First-principles data

Compound & Space group & System & Method & Remark & Result \\
\hline
4H-SiC & - & P replacing Si complexed with vanadium replacing Si, minimum-energy configuration at every charge state & r²SCAN & not checked against measurements & relaxation volume of the defect with charge +1, electron chemical potential at the VBM 1.3 Å^3; trace of the relaxation volume tensor for q = +1, EF at the CBM 1.6 Å^3; ∂E^f/∂ε_biax, (001) plane, tensile ε > 0, q = +1, EF = VBM -101 meV/%; minimum ∂E_form/∂ε over orientations, uniaxial tension along [100] with lateral relaxation, charge state +1, Fermi level at Ev -63 meV/%; maximum strain derivative of the defect formation energy over orientations, uniaxial tension along [100], charge state +1, Fermi level at the VBM -26 meV/% \\
ScF3(100) at its fivefold site & - & reaction Sc* + 3 F* + 3 Hacnac(g) → Sc vacancy + Sc(acnac)3(g) + 3 HF(g) (acnac = 4-iminopent-2-en-2-olate) at a top Sc atom (originally bonded to 5 F), 1.62 nm² cell & RPBE//r²SCAN+rVV10 & r2SCAN+rVV10 missed its lab check on which materials etch; includes a rearrangement of the surface; the vacancy's form may be peculiar to r2SCAN+rVV10 & energy of the overall reaction per atom removed 5.21 eV \\
argutite (GeO2) & - & point defect Au_Ge, minimum-energy configuration at every charge state & HSE06 & the supercell may bias an open shell's anisotropy; not checked against measurements & ΔE^f (q = 0, hydrostatic, ΔV/V0 = -1.5%) 228 meV; ΔE^f (q = 0, hydrostatic, ΔV/V0 = +1.5%) -218 meV; formation enthalpy change of the defect in charge state 0 with -2% equibiaxial strain in the (001) plane 442 meV; formation enthalpy change of the defect in charge state 0 with +2% equibiaxial strain in the (001) plane -361 meV; ΔEf (q = 0) at -1% strain under uniaxial stress along [100] 52 meV; ΔEf (q = 0) at +1% strain under uniaxial stress along [100] -59 meV \\
HfSiO4 & I41/amd & Al on Si's site next to F on O's site, charge +1, spin 1/2, about C1 symmetry, nucleus: O with 1 Si at 1.63 Å and 2 Hf at 2.11 to 2.31 Å, 2.76 Å from the atom with the most spin & HSE06 & - & oxygen-17 hyperfine interaction tensor eigenvalue closest to zero 1.33 MHz; principal component of A(¹⁷O) with the second-largest magnitude 1.45 MHz; ¹⁷O principal hyperfine coupling constant (largest in magnitude) -17.8 MHz; core spin-polarisation contribution to A_iso(¹⁷O) 5.12 MHz \\
reaction Al(N(CH3)2)3* → Al(N(CH3)2)2* + N(CH3)2* on Al-terminated θ-CuAl2(001) precovered with 2.2 Me-amd per nm² & - & 1.83 nm² cell, Me-amd: N,N'-dimethylacetamidinate & harmonic transition-state theory on optB88-vdW//rev-vdW-DF2 & the same calculation in rev-vdW-DF2 missed its lab check on clean surfaces' barriers; the layer rearranges into a higher form than its reference, and a lower one may exist; the layer has a lower arrangement that the search missed; may be too fast, as any rise to the separated fragments isn't counted & log₁₀ of the forward rate constant kf (s⁻¹) at 200 °C 1.1; log₁₀ of the forward rate constant kf (s⁻¹) at 300 °C 3.2; log₁₀ of the forward rate constant kf (s⁻¹) at 400 °C 4.8 \\
amorphous Al2O3 surface with an F coverage of 7.2 nm⁻² & - & ligand transfer F* + B(CH3)3 → CH3* + BF(CH3)2, which hands CH3 to a top Al atom (originally bonded to 2 O and 2 F), in-plane supercell area: 1.11 nm2 & rev-vdW-DF2//r²SCAN+rVV10 & r2SCAN+rVV10 missed its lab check on barriers; a more strongly bound state lies off this path; one patch of a glass that a learned potential made; the surface is metastable, as it has a lower form & overall barrier including desorption (largest rise from any state to a later one) 0.63 eV \\
(111) CdF2 surface & - & reaction Cd* + 2 F* + 2 HI(g) → Cd vacancy + CdI2(g) + 2 HF(g) at a top Cd atom (originally bonded to 7 F), in-plane supercell area: 1.50 nm2 & HSE06-D3(BJ)//r²SCAN+rVV10 & r2SCAN+rVV10 missed its lab check on which materials etch & energy of the overall reaction per atom removed 1.45 eV \\
gas-phase formation of ZrH4 and AlH2Cl from ZrH3Cl and AlH3 via ligand exchange & - & - & ωB97X-D3(BJ) & - & R_Zr–Cl (reacting bond in reactant 1) 2.31 Å; Mayer bond order in reactant 1 of the Zr–Cl bond involved in the reaction 1.12; Hirshfeld partial charge on the Zr atom of the first reactant 0.70 e; Al–H interatomic distance for the bond undergoing reaction in the second reactant 1.59 Å; Mayer bond order (MBO) of the reactive Al–H bond in the second reactant 0.95; Hirshfeld atomic charge q(Al) in the second reactant 0.49 e \\
Al(CH3CH(CH3)O)(CH3O)(CH3)(g) + CH3OH(g) → Al(CH3CH(CH3)O)(CH3O)2(g) + CH4(g) & - & - & ωB97M-V//ωB97X-D3(BJ) & this method missed its lab check on activation energies & activation enthalpy ΔH‡ at 298 K for the singlet pathway from isolated reactants -12.0 kJ mol⁻¹ \\
monoclinic HfO2 & P21/c, no. 14 & point defect Co_i, charge -1, atom: O with 4 Hf at 2.09 to 2.35 Å, 2.9 Å from the defect & PBEsol ΔSCF on r²SCAN geometries & such values missed their lab check & O 1s XPS chemical shift vs. the equivalent site in the defect-free crystal -0.55 eV; O 1s BE shift referenced to the mean over O sites in the pristine host -0.32 eV \\
(0001) surface of β-Si3N4 bearing 6.0 NH2 and 6.0 NH per square nanometer & - & band of the C-H stretch of CH2 bonded to C and N (mixed with the C-H stretch of CH3 bonded to N; the lower in wavenumber of 2 such; 4 modes per cell) at the reacting site after the step N-H* + Hf(NEtMe)4 → N-Hf(NEtMe)3* + HNEtMe, slab model with a cell area of 1.5 nm² & r²SCAN+rVV10 & such values missed their lab check in r2SCAN+rVV10; the product may have lower forms & mean harmonic wavenumber weighted by IR intensity 2885 cm-1; anharmonicity-corrected wavenumber (Morse model) 2748 cm-1; harmonic freq. (deuterated, H → D) 2110 cm-1 \\
SiH(GeH3)(OH)-GeH3 + ClO⁻ reaction in aqueous solution (Si–Ge bond oxidation, SiGe cluster model) & - & extra explicit H2O: 3, etchant: 1 mol/L, mechanism: one-step oxidation & r²SCAN-D4/SMD//B3LYP-D4 & this method missed its lab check; the change with temperature is unreliable; only the oxidant's O transfer was searched, and its Cl transfer may be much faster; ωB97M-V's barriers for Ge and SiGe are far above those from measured etch rates & log10 of the pseudo-first-order Eyring rate constant per bond in s⁻¹ at 80 °C and 1 mol/L etchant 5.5 \\
cubic Y2O3 & Ia-3 & Pt migration by the interstitial mechanism, path: the lowest for long-range travel, charge +2 & r²SCAN & a rival form or path lies close; not checked against measurements & ΔP_min, lowest principal value of the transition-state elastic dipole tensor less the orientational average of the ground-state one (P > 0 for expansion) -15.3 eV; intermediate principal value of the saddle-point elastic dipole tensor relative to the orientation-averaged ground state (positive = expansive) -2.6 eV; max. principal value of the migration dipole tensor, transition state minus orientational average of the ground state (> 0 for expansion) 8.1 eV \\
cation–anion codoped Pca2₁ Hf0.5Zr0.5O2 (Al on 6.25% of cation sites, F on 3.12% of anion sites) & - & zero pressure, one Hf15Zr15Al2O62F2 SQS & GGA-PBEsol & not checked against measurements & orientationally averaged ε∞ 5.14 \\
amorphous SiO2 surface with 4.1 fluorine atoms per square nanometer & - & etch step (*O)3SiF + HF(g) + HF(g) → (*O)2SiF2 + *OH + HF(g) (HF breaking the Si-O back bond, with a second HF as the proton's relay), at the Si atom initially bonded to one F (1.56 Å) and three O (1.61, 1.62, 1.64 Å), 1.64 Å bond cleaved, 1.45 nm² surface cell & r²SCAN+rVV10 & one edge is a state of the slab's back; one patch of a glass that a learned potential made; one site of one small amorphous model; the surface is metastable, as it has a lower form & slab LUMO energy vs. vacuum after reaction, with any gas-phase product removed -2.40 eV \\
beta-Ga2O3 & C2/m & Au on Ga's site, on the Ga site with 6 O neighbours at a mean 2.00 Å, net spin 0 μB at charge 0 and 1 μB at charge -1 & HSE06 + one-dimensional multiphonon theory & the host also self-traps holes; other routes probably dominate; such values missed their lab check badly, and real capture can be far faster & direct multiphonon hole capture cross-section at 300 K, charge state -1 5.6e-22 cm²; direct multiphonon hole capture cross-section at 150 K, charge state -1 6.5e-23 cm²; direct multiphonon hole capture cross-section at 450 K, charge state -1 6.9e-21 cm²; direct multiphonon rate coefficient for hole capture at T = 300 K into the defect with initial charge q = -1 3.4e-15 cm³/s; activation energy of the hole capture cross section near 300 K for charge state -1 0.14 eV \\
surface reaction CH3CHCHC_ads → CH2CHCHC_ads + H_ads on single-crystal Rh(100) & - & - & rev-vdW-DF2 & not checked against measurements & surface reaction energy ΔE, each adsorbate in its own cell -0.19 eV \\
Ca-Zr co-doped h-BN-like GaN (8.33% Ca, 8.33% Zr of cation sites), constrained to be planar & - & in-plane lattice fixed to that of wurtzite (0001) at 0% biaxial strain, one Ga40Ca4Zr4N48 special quasirandom structure & HSE06 on r²SCAN+rVV10 geometries & this method missed its lab check & calculated band gap Eg (counting any defect levels) 2.7 eV \\
Si diffusion along the Σ13 (510)[001] symmetric tilt grain boundary in fcc Al & - & - & r²SCAN & this method missed its lab check; may depend on the cell's width & diffusion activation energy along [001], including any defect formation 0.41 eV; activation energy difference relative to bulk diffusion, along the easiest direction -0.94 eV; Ea,gb(min) − Ea,bulk + ΔE_seg -1.36 eV \\
ferroelectric SrBi2Ta2O9 & - & point defect Hf_Sr & HSE06 & a further charge may be stable & most positive thermodynamically stable charge state 2 e; lowest stable charge state 0.00 e \\
one monolayer of PbGeSe2 in the SnS structure type, oriented with Ge,Se above and Pb,Se below & - & second-lowest form kept from a search in a 2×2 cell, on the polar form's lattice, space group Cmm2 & r²SCAN+rVV10 & not checked against measurements; only roughly relaxed, and may have returned to the polar or another known form & energy relative to the polar phase 2.00 meV per 4-atom cell; size of the electrostatic potential jump across it 1.12 V; geometric thickness (between the outermost planes of atomic centers) 2.75 Å \\
1T-ZrS2 monolayer, free-standing, with one top-side S point vacancy and one Zr atom & - & as adsorbed, incident from above, supercell with 47 atoms in the sheet & r²SCAN+rVV10 & - & top filled electronic level, measured from the vacuum level on the side where the atom sits -4.97 eV; E_LUMO − E_vac (atom side) -4.61 eV \\
the sublimation 1/2 Li2(hmds)2(C4H10O)2(s) → LiC10H28NOSi2(g) (C4H10O has SMILES CCOCC) & - & molecular crystal, space group P-4n2, 2 formula units per primitive cell & PBE0-D4//rev-vdW-DF2 & the same calculation in rev-vdW-DF2 missed its lab check on differences between like compounds & molar sublimation enthalpy Δ_subH_m(298 K) 141.2 kJ mol⁻¹ \\
reaction Ru(hfac)2(CO)2* → Ru(CF3C(O)CC(CF3)O)(hfac)(CO)2* + H* on Ru(0001) precovered with 5.0 H per nm² & - & 1.59 nm² cell, hfac: hexafluoroacetylacetonate & harmonic transition-state theory on rev-vdW-DF2 & this method missed its lab check on clean surfaces' barriers; the search may have missed a lower arrangement of the layer; any barrier to entering the layer is left out; may be too fast, as any rise to the separated fragments isn't counted & log10 of the reactive sticking coefficient at 300 °C, neglecting site blocking by the layer 0.0 \\